{"formula": "pristine W(110) compared with an amorphous Si₃N₄ surface carrying 4.3 NH₂ and 4.3 NH groups per nm²", "case": "initial uptake of tris(acetylacetonato)ruthenium with no inhibitor, under 10 Pa of precursor", "xc": "transition-state theory on r2SCAN+rVV10 (no better than guessing on published processes)", "remark": "this method missed its lab check on sticking probabilities; first steps on ideal surfaces, not a film's selectivity; one patch of a glass that a learned potential made; the slab has a lower form; this approach missed its lab check on selectivity; uptake on W(110) may be too high", "log10 of the uptake selectivity for W(110) over Si₃N₄ (ratio of rates) at 150 °C": 14.2, "log10 of the uptake selectivity for W(110) over Si₃N₄ (ratio of rates) at 250 °C": 13.0, "log10 of the uptake selectivity for W(110) over Si₃N₄ (ratio of rates) at 350 °C": 12.1}